When the reaction O(g) → O(surface) on Ge(110) with a full H monolayer, one per outermost Ge, plus 1.5 adsorbed O per nm² (1.36 nm^2 surface supercell) is calculated with r²SCAN+rVV10 (remark: this method missed its lab check on metals), the mean energy of reaction for building up this coverage from zero is -5.48 eV. We ran r²SCAN+rVV10 on the reaction N(surface) + 3/2 Br2(g) → 3 Br(surface) + 1/2 N2(g) on GaN(10-10), initially unterminated, after 3.0 N/nm² were exchanged for 3 Br each (0.99 nm^2 surface supercell) (remark: not checked against measurements; a rebuilt layer, which a real surface needn't reach) and found that its mean energy of reaction for building up this coverage from zero is -4.58 eV.